First-principles data

GGA-PBE gives hafnium tin oxide (HfSnO4) in I4_1md, #109 a density of 7.854 g/cm³, a mean distance to the nearest neighbour of 2.093 Å, a lattice constant a of 6.860 Å, a lattice constant c of 6.492 Å and a mean distance from the Sn site to its 6 nearest neighbours of 2.100 Å.